[PBEsol on HSE06 geometries] β-Si3N4 in P63/m, B on Si's site next to C on Si's site, charge +1, spin 1, about Cs symmetry, nucleus: N with 1 B at 1.61 Å and 1 Si at 1.81 Å, with the most spin: isotropic hyperfine parameter A_iso of ¹⁴N = 18.6 MHz, ¹⁴N dipolar HFCC A_dip (A∥ = A_iso + 2A_dip) = -16.9 MHz, CQ(¹⁴N) = -2.31 MHz, N↑ − N↓ in the atom's Voronoi cell = 1.334 electrons
[HSE] 2H-aluminum nitride, Ge substituting for N, charge +1, spin 1, about Cs symmetry, nucleus: N with 4 Al at 1.86 to 1.90 Å, 3.05 Å from the atom with the most spin, mean of 2 alike: isotropic hyperfine parameter A_iso of ¹⁴N = 8.33 MHz, ¹⁴N dipolar HFCC A_dip (A∥ = A_iso + 2A_dip) = 2.23 MHz, CQ(¹⁴N) = 0.29 MHz, asymmetry parameter η = 0.54, N↑ − N↓ in the atom's Voronoi cell = 0.087 electrons, s-orbital spin population in the atom's PAW sphere = 0.007 electrons
[PBEsol on HSE06 geometries] wurtzite gallium nitride, Sb substituting for N, charge +1, spin 1/2, about C1 symmetry, nucleus: N with 4 Ga at 1.91 to 1.98 Å, 3.26 Å from the atom with the most spin: isotropic hyperfine parameter A_iso of ¹⁴N = 7.97 MHz, ¹⁴N dipolar HFCC A_dip (A∥ = A_iso + 2A_dip) = 4.18 MHz, CQ(¹⁴N) = 0.53 MHz, N↑ − N↓ in the atom's Voronoi cell = 0.083 electrons
[r²SCAN on HSE06 geometries] Si2N2O in Cmc21, O on N's site next to a vacancy of Si, charge -2, spin 1/2, about C1 symmetry, nucleus: N with 2 Si at 1.64 Å, 2.73 Å from the atom with the most spin (remark: in a test radical the isotropic part was over 25% off the all-electron value): isotropic hyperfine parameter A_iso of ¹⁴N = 41.7 MHz, ¹⁴N dipolar HFCC A_dip (A∥ = A_iso + 2A_dip) = 9.91 MHz